First-principles data

With HSE06 hybrid DFT, we obtain for Sc on Hf's site next to Y on Hf's site in monoclinic HfO2 in P21/c (in its lowest form at each charge) (remark: the pair may not be bound; not checked against measurements) a variation in defect formation energy with Fermi level at the top of the valence band, charge state -2, isotropic volume change of -1.5% of 173 meV, a variation in defect formation energy with Fermi level at the top of the valence band, charge state -2, isotropic volume change of +1.5% of -150 meV, an E_form(ε_biax = -2%) − E_form(ε_biax = 0), (001) plane, q = -2, EF = EV of 457 meV, an E_form(ε_biax = +2%) − E_form(ε_biax = 0), (001) plane, q = -2, EF = EV of -371 meV, a change in defect formation energy at -1% strain under uniaxial stress along [100], charge state -2, Fermi level at the VBM of 126 meV and a change in defect formation energy at +1% strain under uniaxial stress along [100], charge state -2, Fermi level at the VBM of -127 meV. With HSE06 hybrid DFT, we obtain for a Ca–Li defect pair (Ca(Ga)–Liᵢ) in monoclinic Ga₂O₃ (lowest formation energy configuration for each q) (remark: the supercell may bias an open shell's anisotropy; not checked against measurements) a variation in defect formation energy with Fermi level at the top of the valence band, charge state +1, isotropic volume change of -1.5% of 322 meV, a variation in defect formation energy with Fermi level at the top of the valence band, charge state +1, isotropic volume change of +1.5% of -323 meV, an E_form(ε_biax = -2%) − E_form(ε_biax = 0), (001) plane, q = +1, EF = EV of 783 meV, an E_form(ε_biax = +2%) − E_form(ε_biax = 0), (001) plane, q = +1, EF = EV of -682 meV, a change in defect formation energy at -1% strain under uniaxial stress along [100], charge state +1, Fermi level at the VBM of 157 meV and a change in defect formation energy at +1% strain under uniaxial stress along [100], charge state +1, Fermi level at the VBM of -156 meV. With HSE06 hybrid DFT, we obtain for Hf on Al's site next to interstitial H in rhombohedral LaAlO3 in R-3c (in its lowest form at each charge) (remark: rough, as the host's stress is far from linear; the supercell may bias an open shell's anisotropy; not checked against measurements) a variation in defect formation energy with Fermi level at the top of the valence band, charge state +1, isotropic volume change of -1.5% of 380 meV, a variation in defect formation energy with Fermi level at the top of the valence band, charge state +1, isotropic volume change of +1.5% of -364 meV, an E_form(ε_biax = +2%) − E_form(ε_biax = 0), (001) plane, q = +1, EF = EV of -695 meV and a ΔE_form (-1% strain, uniaxial stress ∥ [100], q = +1, EF at VBM, most stable orientation) of 121 meV. Calculations on a Na–Na defect pair (Na(Mg)–Na(Mg)) in periclase (MgO) (lowest formation energy configuration for each q) with HSE06 hybrid DFT (remark: the supercell may bias an open shell's anisotropy; not checked against measurements) yield a formation energy change ΔE_form of the defect in charge state 0 for a -1.5% hydrostatic change in cell volume of 182 meV, a formation energy change ΔE_form of the defect in charge state 0 for a +1.5% hydrostatic change in cell volume of -183 meV, a formation energy shift for q = 0 under -2% in-plane biaxial strain on (001), energetically preferred orientation of 306 meV, a formation energy shift for q = 0 under +2% in-plane biaxial strain on (001), energetically preferred orientation of -343 meV, a formation energy at -1% strain under [110] uniaxial stress relative to the unstrained crystal, charge state 0, energetically most favourable orientation of 13 meV and a formation energy at +1% strain under [110] uniaxial stress relative to the unstrained crystal, charge state 0, energetically most favourable orientation of -121 meV.